Calculations on the dissociation of adsorbed CH2C(N)N into adsorbed CH2CN and N on the Ni/Si-terminated NiSi(111) surface with rev-vdW-DF2 yield a C-N separation at the saddle point for the dissociating bond of 2.33 Å, a TS imaginary mode frequency with a frozen slab (absolute value) of 150 1/cm, a net atomic Bader charges summed over the adsorbate in the transition state of -2.79 e and a ZPE correction to the forward barrier of -0.09 eV.
With rev-vdW-DF2, we obtain for the reaction CN* → C* + N* on Si-terminated CoSi2(111) precovered with 16.1 Si per nm² (1.12 nm² cell) (remark: the saddle has no imaginary mode on a rigid slab; the surface itself rearranges) a C-N separation at the saddle point for the dissociating bond of 2.05 Å, a net atomic Bader charges summed over the adsorbate in the transition state of -3.90 e and a ZPE correction to the forward barrier of -0.04 eV.